Calculated properties

Al7GaN4P4 (P1, no. 1); DFT (r2SCAN); ΔE_mix vs. Cm Ga2NP and Cm Al2NP: 19.18 meV per atom